When the reaction cyclo[CCHCHCHCH]* → cyclo[CCCHCHCH]* + H* on Co/Si-terminated CoSi(100) is calculated with optB88-vdW//rev-vdW-DF2 (remark: not checked against measurements), the reaction energy E_rxn, non-interacting separate adsorbates is 0.70 eV. When the reaction O-Sn(NMe2)3* + O3 → O-Sn(NMe2)2(NMeCH2-OOOH)* (oxidant's insertion; following O-H* + Sn(NMe2)4 → O-Sn(NMe2)3* + HNMe2; the grafted Sn is bonded to one O of the surface) on SiO2(101) surface (α-cristobalite) bearing 4.9 OH/nm² as single silanols (1.63 nm² surface cell) is calculated with RPBE//r2SCAN+rVV10 (remark: not checked against measurements; a higher saddle may lie on the way; a lower path may exist; an electron probably moves on adsorption; one determinant describes ozone poorly; the surface has already gained unpaired spins), the E_a from the adsorbed state is 0.06 eV and the overall energy barrier (largest rise from any state to a later one) is 0.26 eV. We ran r2SCAN ΔSCF on an O atom (of a hydroxyl; neighbours Zn at 2.02 Å (which has 5 O), Zn at 2.14 Å (4 O), In at 2.40 Å (6 O); H at 0.989 Å; 0.99 Å from the defect) at interstitial H (charge -1; as a hydroxyl; nearest metals Zn at 2.4 Å, Zn at 2.4 Å, Zn at 2.5 Å, In at 2.7 Å and Ga at 2.8 Å) in a-InGaZnO4 (remark: a learned potential made the glass; metals trap two of the electrons, and in HSE06 such forms are almost never as stable as charge +1; includes a lasting rearrangement of the glass; without the cell's charged background, about 0.2 eV higher per unit of positive charge) and found that its O 1s core-level binding energy shift relative to the O average in the defect-free film is 0.80 eV. We ran r2SCAN-D4/SMD//B3LYP-D4 on the aqueous Ge(OH)3-OGe(OH)3 + Cl⁻ reaction (Ge–O cleavage, GeO2 cluster model) (with 3 extra explicit water molecules and 1 M etchant, via an associative route) (remark: this method missed its lab check) and found that its ΔG‡(25 °C, largest rise from reactants or any earlier minimum) is 68.7 kJ/mol and its log10 k (Eyring, per bond, k in s⁻¹, 25 °C, 1 M etchant) is 0.8. We ran HSE06 on r2SCAN+rVV10 geometries on a T-phase (P42/nmc) ZrO2 (110) film with 6 layers of metal ions and vacuum on both sides (symmetry-constrained bare slab at +3% biaxial strain, indexed to a 3.6 × 3.6 × 5.2 Å cell) (remark: not checked against measurements) and found that its bulk energy difference ΔE (equally strained parent crystal minus unstrained monoclinic P21/c) is 172.7 meV per cation. When an In atom (neighbours O at 2.10, 2.16, 2.16, 2.16, 2.27 and 2.28 Å; nearest metal Ga at 3.26 Å; 5.2 Å from the defect) at an O vacancy (charge +1; the missing O was bonded to 1 In and 2 Ga; nearest metals Ga at 1.7 Å, In at 2.0 Å, Ga at 2.4 Å, Zn at 2.7 Å and Ga at 3.6 Å) in a-InGaZnO (In:Ga:Zn = 1:2:1) is calculated with LAK on r2SCAN geometries (remark: a learned potential made the glass; this form is never the stable one in HSE06), the s-projected atomic spin population (PAW sphere) is 0.002 electrons, the atomic p spin population (PAW sphere) is 0.002 electrons and the n_d↑ − n_d↓ in the atom's PAW sphere is 0.001 electrons. We ran r2SCAN+rVV10 with PBEsol's Born charges and ε∞ on Ruddlesden-Popper Sr3Ti2O7 with 4 Sr replaced by Ca per 2 formula units (lowest arrangement found, stress-free, space group Cmc21, the ideal Ruddlesden-Popper cell's axes a ≤ b, single domain at 0 K and fixed strain) (remark: this method missed its lab check; a very soft mode makes the permittivity uncertain along one axis; the cell is polar, so this may be a frozen ferroelectric's response) and found that its lowest principal static dielectric constant is 28.6, its middle eigenvalue of the static dielectric tensor is 75.0 and its static dielectric constant κ along the highest-permittivity principal axis is 207. When dissociative ionization of gaseous GeOF2 into GeF2 + O⁺ + 2 e⁻ by electron impact is calculated with CCSD(T)//ωB97X-D3(BJ) (remark: not checked against measurements), the thermodynamic threshold (T = 0 K) is 16.53 eV. We ran RPBE//rev-vdW-DF2 on NH adsorbed on Si-terminated tetragonal MoSi2(112) (surface cell area 1.24 nm²) (remark: not checked against measurements; the surface itself rearranges) and found that its E_form per adsorbate (mean, 7.3 nm⁻², reference states NH3(g), H2(g)) is -0.07 eV, its E_form per adsorbate (mean, 9.7 nm⁻², reference states NH3(g), H2(g)) is 0.01 eV, its E_form per adsorbate (mean, 12.1 nm⁻², reference states NH3(g), H2(g)) is 0.11 eV and its E_form per adsorbate (mean, 16.9 nm⁻², reference states NH3(g), H2(g)) is 0.47 eV. When the second transition state in the aqueous cleavage of the Si-C bond of Si(OSiH3)(OH)2-CH3 (a cluster model of a low-k organosilicate) by OH⁻ (3 further explicit waters, etchant at 1 mol/L, associative path; at this point: Si-C breaks and H transfer) is calculated with B3LYP-D4/C-PCM, the distance between the central Si and the leaving C is 2.778 Å and the imaginary frequency (absolute value) is 271 1/cm. When magnesium in an interstitial position (Mg_i) in AlAs (1E20 defects/cc, defect charge +2, free-carrier scattering off) is calculated with r2SCAN + T-matrix and Boltzmann transport (remark: this method missed its lab check on dopants that give free carriers; the defect's scattering is probably a little low), the average inverse phonon lifetime due to defects at 0.5 THz is 0.0069 ns⁻¹, the average inverse phonon lifetime due to defects at 1 THz is 0.14 ns⁻¹, the average inverse phonon lifetime due to defects at 1.5 THz is 0.99 ns⁻¹, the average inverse phonon lifetime due to defects at 2 THz is 4.6 ns⁻¹, the average inverse phonon lifetime due to defects at 3 THz is 52 ns⁻¹ and the average inverse phonon lifetime due to defects at 4 THz is 90 ns⁻¹. We ran one-shot HSE06 on r2SCAN+rVV10 orbitals and geometries on a free-standing (110) film of 8 cation layers cut from polar orthorhombic (Pca21) HfO2 (polar axis c, with 3 HCl taken up on each face per 36 Å² cell) (remark: not checked against measurements; some molecules are loosely bound and turn easily; sensitive to the arrangement of H) and found that its IP − IP_bare (each from the bulk valence band edge and averaged over both faces) is 2.38 eV.